Simulation summary

the gas-phase protolysis W(CH3)6 + HCOOH → W(HCOO)(CH3)5 + CH4; transition-state theory with Eckart tunneling on PBE0-D3(BJ)//ωB97X-D3(BJ) (remark: the same calculation in ωB97M-V missed its lab check on rates); log10 of the rate constant in cm³ molecule⁻¹ s⁻¹ (100 °C, high-pressure limit) -18.8; log10 of the rate constant in cm³ molecule⁻¹ s⁻¹ (200 °C, high-pressure limit) -18.3; log10 of the rate constant in cm³ molecule⁻¹ s⁻¹ (300 °C, high-pressure limit) -17.9; log10 of the rate constant in cm³ molecule⁻¹ s⁻¹ (400 °C, high-pressure limit) -17.6
gas-phase silylation MoHCp(CO)3 + Si2H6 → Mo(SiH3)Cp(CO)3 + SiH4; transition-state theory with Eckart tunneling on PW6B95-D3(BJ)//ωB97X-D3(BJ) (remark: not checked against measurements); log10 of the rate constant in cm³ molecule⁻¹ s⁻¹ (100 °C, high-pressure limit) -49.9; log10 of the rate constant in cm³ molecule⁻¹ s⁻¹ (200 °C, high-pressure limit) -42.5; log10 of the rate constant in cm³ molecule⁻¹ s⁻¹ (300 °C, high-pressure limit) -37.7; log10 of the rate constant in cm³ molecule⁻¹ s⁻¹ (400 °C, high-pressure limit) -34.2
bimolecular gas-phase abstraction step NH2 + Nb(CH3)3Cl2 → NH3 + Nb(CH2)(CH3)2Cl2; transition-state theory with Eckart tunneling on r²SCAN-D4//ωB97X-D3(BJ) (remark: not checked against measurements); log10 of the rate constant in cm³ molecule⁻¹ s⁻¹ (100 °C, high-pressure limit) -13.0; log10 of the rate constant in cm³ molecule⁻¹ s⁻¹ (200 °C, high-pressure limit) -12.9; log10 of the rate constant in cm³ molecule⁻¹ s⁻¹ (300 °C, high-pressure limit) -12.8; log10 of the rate constant in cm³ molecule⁻¹ s⁻¹ (400 °C, high-pressure limit) -12.7
the gas-phase protolysis AlH(CH3)2 + HN(CH3)2 → Al(N(CH3)2)(CH3)2 + H2; transition-state theory with Eckart tunneling on CCSD(T)//ωB97X-D3(BJ) (remark: the same calculation in ωB97M-V missed its lab check on rates); log10 of the rate constant in cm³ molecule⁻¹ s⁻¹ (100 °C, high-pressure limit) -14.8; log10 of the rate constant in cm³ molecule⁻¹ s⁻¹ (200 °C, high-pressure limit) -14.8; log10 of the rate constant in cm³ molecule⁻¹ s⁻¹ (300 °C, high-pressure limit) -14.7; log10 of the rate constant in cm³ molecule⁻¹ s⁻¹ (400 °C, high-pressure limit) -14.6
the gas-phase protolysis TaI5 + CH3CH(CH3)OH → Ta(CH3CH(CH3)O)I4 + HI; transition-state theory with Eckart tunneling on PBE0-D3(BJ)//ωB97X-D3(BJ) (remark: the same calculation in ωB97M-V missed its lab check on rates; overstated, as the saddle lies below the reactants); log10 of the rate constant in cm³ molecule⁻¹ s⁻¹ (100 °C, high-pressure limit) -13.9; log10 of the rate constant in cm³ molecule⁻¹ s⁻¹ (200 °C, high-pressure limit) -14.3; log10 of the rate constant in cm³ molecule⁻¹ s⁻¹ (300 °C, high-pressure limit) -14.5; log10 of the rate constant in cm³ molecule⁻¹ s⁻¹ (400 °C, high-pressure limit) -14.6
gas-phase oxygen transfer Ir(Me-amd)(CO)2 + N2O → IrO(Me-amd)(CO)2 + N2, Me-amd: N,N'-dimethylacetamidinate; transition-state theory with Eckart tunneling on r²SCAN-D4//ωB97X-D3(BJ) (remark: the same calculation in ωB97M-V missed its lab check on rates; spin-contaminated; a far lower saddle may exist); log10 of the rate constant in cm³ molecule⁻¹ s⁻¹ (100 °C, high-pressure limit) -32.8; log10 of the rate constant in cm³ molecule⁻¹ s⁻¹ (200 °C, high-pressure limit) -28.8; log10 of the rate constant in cm³ molecule⁻¹ s⁻¹ (300 °C, high-pressure limit) -26.1; log10 of the rate constant in cm³ molecule⁻¹ s⁻¹ (400 °C, high-pressure limit) -24.1
gas-phase oxidative addition Ru(cod)(CO)2 + CH4 → RuH(CH3)(cod)(CO)2, cod: 1,5-cyclooctadiene; transition-state theory with Eckart tunneling on PW6B95-D3(BJ)//ωB97X-D3(BJ) (remark: the same calculation in ωB97M-V missed its lab check on rates; may be far slower at low pressure); log10 of the rate constant in cm³ molecule⁻¹ s⁻¹ (100 °C, high-pressure limit) -24.6; log10 of the rate constant in cm³ molecule⁻¹ s⁻¹ (200 °C, high-pressure limit) -22.3; log10 of the rate constant in cm³ molecule⁻¹ s⁻¹ (300 °C, high-pressure limit) -20.7; log10 of the rate constant in cm³ molecule⁻¹ s⁻¹ (400 °C, high-pressure limit) -19.6
bimolecular gas-phase exchange SnHCl3 + BH3 → SnH2Cl2 + BH2Cl; transition-state theory with Eckart tunneling on CCSD(T)//ωB97X-D3(BJ) (remark: not checked against measurements; overstated, as the saddle lies below the reactants; its basis overbinds saddles with such heavy atoms, so the barrier is probably too low); log10 of the rate constant in cm³ molecule⁻¹ s⁻¹ (100 °C, high-pressure limit) -14.4; log10 of the rate constant in cm³ molecule⁻¹ s⁻¹ (200 °C, high-pressure limit) -14.2; log10 of the rate constant in cm³ molecule⁻¹ s⁻¹ (300 °C, high-pressure limit) -14.0; log10 of the rate constant in cm³ molecule⁻¹ s⁻¹ (400 °C, high-pressure limit) -13.8
bimolecular gas-phase exchange WH3Cl3 + SiH4 → WH4Cl2 + SiH3Cl; transition-state theory with Eckart tunneling on PBE0-D3(BJ)//ωB97X-D3(BJ) (remark: not checked against measurements); log10 of the rate constant in cm³ molecule⁻¹ s⁻¹ (100 °C, high-pressure limit) -21.6; log10 of the rate constant in cm³ molecule⁻¹ s⁻¹ (200 °C, high-pressure limit) -19.8; log10 of the rate constant in cm³ molecule⁻¹ s⁻¹ (300 °C, high-pressure limit) -18.6; log10 of the rate constant in cm³ molecule⁻¹ s⁻¹ (400 °C, high-pressure limit) -17.8
GeH2I2 + HI → GeHI3 + H2 (gas-phase protonolysis); transition-state theory with Eckart tunneling on ωB97M-V//ωB97X-D3(BJ) (remark: this method missed its lab check on rates); log10 of the rate constant in cm³ molecule⁻¹ s⁻¹ (100 °C, high-pressure limit) -36.8; log10 of the rate constant in cm³ molecule⁻¹ s⁻¹ (200 °C, high-pressure limit) -31.8; log10 of the rate constant in cm³ molecule⁻¹ s⁻¹ (300 °C, high-pressure limit) -28.5; log10 of the rate constant in cm³ molecule⁻¹ s⁻¹ (400 °C, high-pressure limit) -26.1
bimolecular gas-phase exchange RuOF4 + BCl3 → RuOClF3 + BCl2F; transition-state theory with Eckart tunneling on PBE0-D3(BJ)//ωB97X-D3(BJ) (remark: not checked against measurements; part of the path wasn't followed, so the barrier may be higher); log10 of the rate constant in cm³ molecule⁻¹ s⁻¹ (100 °C, high-pressure limit) -18.8; log10 of the rate constant in cm³ molecule⁻¹ s⁻¹ (200 °C, high-pressure limit) -17.9; log10 of the rate constant in cm³ molecule⁻¹ s⁻¹ (300 °C, high-pressure limit) -17.2; log10 of the rate constant in cm³ molecule⁻¹ s⁻¹ (400 °C, high-pressure limit) -16.8
SiCl2(NH2)2 + NH3 → SiCl(NH2)3 + HCl (gas-phase protonolysis); transition-state theory with Eckart tunneling on CCSD(T)//ωB97X-D3(BJ) (remark: the same calculation in ωB97M-V missed its lab check on rates); log10 of the rate constant in cm³ molecule⁻¹ s⁻¹ (100 °C, high-pressure limit) -16.0; log10 of the rate constant in cm³ molecule⁻¹ s⁻¹ (200 °C, high-pressure limit) -15.5; log10 of the rate constant in cm³ molecule⁻¹ s⁻¹ (300 °C, high-pressure limit) -15.2; log10 of the rate constant in cm³ molecule⁻¹ s⁻¹ (400 °C, high-pressure limit) -15.0
gas-phase oxidative addition of Cl2 to Rh(Me-amd)(CO)2, giving Rh(Me-amd)Cl2(CO)2, Me-amd: N,N'-dimethylacetamidinate; transition-state theory with Eckart tunneling on r²SCAN-D4//ωB97X-D3(BJ) (remark: the same calculation in ωB97M-V missed its lab check on rates; spin-contaminated; may be far slower at low pressure); log10 of the rate constant in cm³ molecule⁻¹ s⁻¹ (100 °C, high-pressure limit) -14.7; log10 of the rate constant in cm³ molecule⁻¹ s⁻¹ (200 °C, high-pressure limit) -14.4; log10 of the rate constant in cm³ molecule⁻¹ s⁻¹ (300 °C, high-pressure limit) -14.3; log10 of the rate constant in cm³ molecule⁻¹ s⁻¹ (400 °C, high-pressure limit) -14.1
the gas-phase protolysis SiCl2(CH3)2 + HCl → SiCl3CH3 + CH4; transition-state theory with Eckart tunneling on r²SCAN-D4//ωB97X-D3(BJ) (remark: the same calculation in ωB97M-V missed its lab check on rates); log10 of the rate constant in cm³ molecule⁻¹ s⁻¹ (100 °C, high-pressure limit) -37.2; log10 of the rate constant in cm³ molecule⁻¹ s⁻¹ (200 °C, high-pressure limit) -32.2; log10 of the rate constant in cm³ molecule⁻¹ s⁻¹ (300 °C, high-pressure limit) -28.8; log10 of the rate constant in cm³ molecule⁻¹ s⁻¹ (400 °C, high-pressure limit) -26.5
gas-phase abstraction Rh(MeCp)(chd) + O → Rh(cyclo[CH2CHCHCHCHCH])(MeCp) + OH, chd: 1,3-cyclohexadiene; transition-state theory with Eckart tunneling on PW6B95-D3(BJ)//ωB97X-D3(BJ) (remark: not checked against measurements; in ωB97M-V at 300 °C it's limited by collisions, so only an upper bound; overstated, as the saddle lies below the reactants; the pair may be trapped as a complex); log10 of the rate constant in cm³ molecule⁻¹ s⁻¹ (100 °C, high-pressure limit) -9.2; log10 of the rate constant in cm³ molecule⁻¹ s⁻¹ (200 °C, high-pressure limit) -9.2; log10 of the rate constant in cm³ molecule⁻¹ s⁻¹ (300 °C, high-pressure limit) -9.2; log10 of the rate constant in cm³ molecule⁻¹ s⁻¹ (400 °C, high-pressure limit) -9.1
gas-phase oxidative addition of CH3CH2I to Ir(Me-amd)(CO)2, giving Ir(Me-amd)(C2H5)I(CO)2, Me-amd: N,N'-dimethylacetamidinate; transition-state theory with Eckart tunneling on r²SCAN-D4//ωB97X-D3(BJ) (remark: the same calculation in ωB97M-V missed its lab check on rates; may be far slower at low pressure; backside and radical paths weren't searched); log10 of the rate constant in cm³ molecule⁻¹ s⁻¹ (100 °C, high-pressure limit) -35.2; log10 of the rate constant in cm³ molecule⁻¹ s⁻¹ (200 °C, high-pressure limit) -31.1; log10 of the rate constant in cm³ molecule⁻¹ s⁻¹ (300 °C, high-pressure limit) -28.3; log10 of the rate constant in cm³ molecule⁻¹ s⁻¹ (400 °C, high-pressure limit) -26.4
gas-phase addition Mo((CH3)3CN)2Cl2 + H2 → MoH((CH3)3CNH)((CH3)3CN)Cl2; transition-state theory with Eckart tunneling on PBE0-D3(BJ)//ωB97X-D3(BJ) (remark: not checked against measurements; may be far slower at low pressure); log10 of the rate constant in cm³ molecule⁻¹ s⁻¹ (100 °C, high-pressure limit) -30.4; log10 of the rate constant in cm³ molecule⁻¹ s⁻¹ (200 °C, high-pressure limit) -26.7; log10 of the rate constant in cm³ molecule⁻¹ s⁻¹ (300 °C, high-pressure limit) -24.2; log10 of the rate constant in cm³ molecule⁻¹ s⁻¹ (400 °C, high-pressure limit) -22.4
gas-phase abstraction Cu(P(CH3)3)Cp + O → Cu(P(CH2)(CH3)2)Cp + OH; transition-state theory with Eckart tunneling on ωB97M-V//ωB97X-D3(BJ) (remark: not checked against measurements; in ωB97M-V at 300 °C it's limited by collisions, so only an upper bound; overstated, as the saddle lies below the reactants; the pair may be trapped as a complex); log10 of the rate constant in cm³ molecule⁻¹ s⁻¹ (100 °C, high-pressure limit) -9.2; log10 of the rate constant in cm³ molecule⁻¹ s⁻¹ (200 °C, high-pressure limit) -9.2; log10 of the rate constant in cm³ molecule⁻¹ s⁻¹ (300 °C, high-pressure limit) -9.1; log10 of the rate constant in cm³ molecule⁻¹ s⁻¹ (400 °C, high-pressure limit) -9.1
gas-phase abstraction Rh(EtCp)(cod) + CH3 → Rh(cyclo[C(CH2CH2)CHCHCHCH])(cod) + CH4, cod: 1,5-cyclooctadiene; transition-state theory with Eckart tunneling on r²SCAN-D4//ωB97X-D3(BJ) (remark: not checked against measurements); log10 of the rate constant in cm³ molecule⁻¹ s⁻¹ (100 °C, high-pressure limit) -18.6; log10 of the rate constant in cm³ molecule⁻¹ s⁻¹ (200 °C, high-pressure limit) -17.7; log10 of the rate constant in cm³ molecule⁻¹ s⁻¹ (300 °C, high-pressure limit) -17.0; log10 of the rate constant in cm³ molecule⁻¹ s⁻¹ (400 °C, high-pressure limit) -16.5
bimolecular gas-phase exchange TaI5 + SiCl4 → TaClI4 + SiCl3I; transition-state theory with Eckart tunneling on PW6B95-D3(BJ)//ωB97X-D3(BJ) (remark: not checked against measurements); log10 of the rate constant in cm³ molecule⁻¹ s⁻¹ (100 °C, high-pressure limit) -26.7; log10 of the rate constant in cm³ molecule⁻¹ s⁻¹ (200 °C, high-pressure limit) -24.3; log10 of the rate constant in cm³ molecule⁻¹ s⁻¹ (300 °C, high-pressure limit) -22.7; log10 of the rate constant in cm³ molecule⁻¹ s⁻¹ (400 °C, high-pressure limit) -21.6
gas-phase ligand exchange Ni(EtCp)2 + Al(CH3)3 → Ni(EtCp)(CH3) + Al(EtCp)(CH3)2; transition-state theory with Eckart tunneling on r²SCAN-D4//ωB97X-D3(BJ) (remark: not checked against measurements); log10 of the rate constant in cm³ molecule⁻¹ s⁻¹ (100 °C, high-pressure limit) -24.6; log10 of the rate constant in cm³ molecule⁻¹ s⁻¹ (200 °C, high-pressure limit) -21.2; log10 of the rate constant in cm³ molecule⁻¹ s⁻¹ (300 °C, high-pressure limit) -19.0; log10 of the rate constant in cm³ molecule⁻¹ s⁻¹ (400 °C, high-pressure limit) -18.1
the gas-phase protolysis WH(O)2Cl + H2 → WH2(O)2 + HCl; transition-state theory with Eckart tunneling on PBE0-D3(BJ)//ωB97X-D3(BJ) (remark: the same calculation in ωB97M-V missed its lab check on rates); log10 of the rate constant in cm³ molecule⁻¹ s⁻¹ (100 °C, high-pressure limit) -29.5; log10 of the rate constant in cm³ molecule⁻¹ s⁻¹ (200 °C, high-pressure limit) -25.9; log10 of the rate constant in cm³ molecule⁻¹ s⁻¹ (300 °C, high-pressure limit) -23.5; log10 of the rate constant in cm³ molecule⁻¹ s⁻¹ (400 °C, high-pressure limit) -21.8
the gas-phase oxidative addition Ir(CH2CHCH2)(CO)2 + H2O → IrH(CH2CHCH2)(OH)(CO)2; transition-state theory with Eckart tunneling on ωB97M-V//ωB97X-D3(BJ) (remark: this method missed its lab check on rates; may be far slower at low pressure); log10 of the rate constant in cm³ molecule⁻¹ s⁻¹ (100 °C, high-pressure limit) -33.7; log10 of the rate constant in cm³ molecule⁻¹ s⁻¹ (200 °C, high-pressure limit) -29.5; log10 of the rate constant in cm³ molecule⁻¹ s⁻¹ (300 °C, high-pressure limit) -26.7; log10 of the rate constant in cm³ molecule⁻¹ s⁻¹ (400 °C, high-pressure limit) -24.7
Mo(CH2CHCH2)4 + CH3OH → Mo(CH2CHCH2)3(CH3O) + CH3CHCH2 (gas-phase protonolysis); transition-state theory with Eckart tunneling on r²SCAN-D4//ωB97X-D3(BJ) (remark: the same calculation in ωB97M-V missed its lab check on rates); log10 of the rate constant in cm³ molecule⁻¹ s⁻¹ (100 °C, high-pressure limit) -19.9; log10 of the rate constant in cm³ molecule⁻¹ s⁻¹ (200 °C, high-pressure limit) -18.7; log10 of the rate constant in cm³ molecule⁻¹ s⁻¹ (300 °C, high-pressure limit) -17.9; log10 of the rate constant in cm³ molecule⁻¹ s⁻¹ (400 °C, high-pressure limit) -17.3
the gas-phase oxidative addition MoHCp(CO)2 + Si2H6 → MoH(SiH3)2Cp(CO)2; transition-state theory with Eckart tunneling on r²SCAN-D4//ωB97X-D3(BJ) (remark: the same calculation in ωB97M-V missed its lab check on rates; overstated, as the saddle lies below the reactants; may be far slower at low pressure); log10 of the rate constant in cm³ molecule⁻¹ s⁻¹ (100 °C, high-pressure limit) -10.3; log10 of the rate constant in cm³ molecule⁻¹ s⁻¹ (200 °C, high-pressure limit) -11.2; log10 of the rate constant in cm³ molecule⁻¹ s⁻¹ (300 °C, high-pressure limit) -11.8; log10 of the rate constant in cm³ molecule⁻¹ s⁻¹ (400 °C, high-pressure limit) -12.3
the gas-phase oxidative addition Pt(PF3)3 + CH4 → PtH(CH3)(PF3)3; transition-state theory with Eckart tunneling on PBE0-D3(BJ)//ωB97X-D3(BJ) (remark: the same calculation in ωB97M-V missed its lab check on rates; may be far slower at low pressure); log10 of the rate constant in cm³ molecule⁻¹ s⁻¹ (100 °C, high-pressure limit) -30.6; log10 of the rate constant in cm³ molecule⁻¹ s⁻¹ (200 °C, high-pressure limit) -26.8; log10 of the rate constant in cm³ molecule⁻¹ s⁻¹ (300 °C, high-pressure limit) -24.4; log10 of the rate constant in cm³ molecule⁻¹ s⁻¹ (400 °C, high-pressure limit) -22.6
RuCl4 + H2O2 → Ru(OOH)Cl3 + HCl (gas-phase protonolysis); transition-state theory with Eckart tunneling on r²SCAN-D4//ωB97X-D3(BJ) (remark: the same calculation in ωB97M-V missed its lab check on rates; a ground state's spin is unsure; spin-contaminated; part of the path wasn't followed, so the barrier may be higher); log10 of the rate constant in cm³ molecule⁻¹ s⁻¹ (100 °C, high-pressure limit) -13.4; log10 of the rate constant in cm³ molecule⁻¹ s⁻¹ (200 °C, high-pressure limit) -13.5; log10 of the rate constant in cm³ molecule⁻¹ s⁻¹ (300 °C, high-pressure limit) -13.6; log10 of the rate constant in cm³ molecule⁻¹ s⁻¹ (400 °C, high-pressure limit) -13.5
gas-phase abstraction Ti(CH3CH(CH3)O)4 + H → Ti(CH3CH(CH3)O)3(CH3C(CH3)O) + H2; transition-state theory with Eckart tunneling on PW6B95-D3(BJ)//ωB97X-D3(BJ) (remark: not checked against measurements); log10 of the rate constant in cm³ molecule⁻¹ s⁻¹ (100 °C, high-pressure limit) -11.0; log10 of the rate constant in cm³ molecule⁻¹ s⁻¹ (200 °C, high-pressure limit) -10.9; log10 of the rate constant in cm³ molecule⁻¹ s⁻¹ (300 °C, high-pressure limit) -10.8; log10 of the rate constant in cm³ molecule⁻¹ s⁻¹ (400 °C, high-pressure limit) -10.7
the gas-phase protolysis YCp3 + HI → YCp2I + CpH; transition-state theory with Eckart tunneling on PW6B95-D3(BJ)//ωB97X-D3(BJ) (remark: the same calculation in ωB97M-V missed its lab check on rates); log10 of the rate constant in cm³ molecule⁻¹ s⁻¹ (100 °C, high-pressure limit) -12.2; log10 of the rate constant in cm³ molecule⁻¹ s⁻¹ (200 °C, high-pressure limit) -12.4; log10 of the rate constant in cm³ molecule⁻¹ s⁻¹ (300 °C, high-pressure limit) -12.6; log10 of the rate constant in cm³ molecule⁻¹ s⁻¹ (400 °C, high-pressure limit) -12.6
bimolecular gas-phase abstraction step GeH3 + SiCl(CH3)3 → GeH3Cl + Si(CH3)3; transition-state theory with Eckart tunneling on r²SCAN-D4//ωB97X-D3(BJ); log10 of the rate constant in cm³ molecule⁻¹ s⁻¹ (100 °C, high-pressure limit) -28.1; log10 of the rate constant in cm³ molecule⁻¹ s⁻¹ (200 °C, high-pressure limit) -25.0; log10 of the rate constant in cm³ molecule⁻¹ s⁻¹ (300 °C, high-pressure limit) -22.9; log10 of the rate constant in cm³ molecule⁻¹ s⁻¹ (400 °C, high-pressure limit) -21.5
SiBr2I2 + HI → SiBrI3 + HBr (gas-phase protonolysis); transition-state theory with Eckart tunneling on PW6B95-D3(BJ)//ωB97X-D3(BJ) (remark: the same calculation in ωB97M-V missed its lab check on rates); log10 of the rate constant in cm³ molecule⁻¹ s⁻¹ (100 °C, high-pressure limit) -35.9; log10 of the rate constant in cm³ molecule⁻¹ s⁻¹ (200 °C, high-pressure limit) -31.2; log10 of the rate constant in cm³ molecule⁻¹ s⁻¹ (300 °C, high-pressure limit) -28.1; log10 of the rate constant in cm³ molecule⁻¹ s⁻¹ (400 °C, high-pressure limit) -25.8
the gas-phase abstraction Pt(acac)2 + NH2 → Pt(CH3C(O)CHC(CH2)O)(acac) + NH3, acac: acetylacetonate; transition-state theory with Eckart tunneling on r²SCAN-D4//ωB97X-D3(BJ) (remark: not checked against measurements); log10 of the rate constant in cm³ molecule⁻¹ s⁻¹ (100 °C, high-pressure limit) -13.1; log10 of the rate constant in cm³ molecule⁻¹ s⁻¹ (200 °C, high-pressure limit) -13.0; log10 of the rate constant in cm³ molecule⁻¹ s⁻¹ (300 °C, high-pressure limit) -12.9; log10 of the rate constant in cm³ molecule⁻¹ s⁻¹ (400 °C, high-pressure limit) -12.8